| Crystal | Space group | Theory | Remark | Excess enthalpy over a mechanical mixture of F-43m CuI and F-43m AuI [meV atom⁻¹] |
|---|---|---|---|---|
| CuAuI2 | P-4m2 | PBEsol+SOC | doubtful: it includes the strain energy of another functional's geometry | 7.391 |